Computed values

## NdPt5 (P6/mmm)
r2SCAN results
strongest Raman line: 98 cm-1

## CaYCuSeS2 (Cmcm)
r2SCAN results
strongest Raman line: 282 cm-1
strongest Raman line percent of area: 21
strongest Raman line efficiency: 160 ×10⁻⁹ per cm per sr
total Raman efficiency: 800 ×10⁻⁹ per cm per sr
mean electronic permittivity: 6.32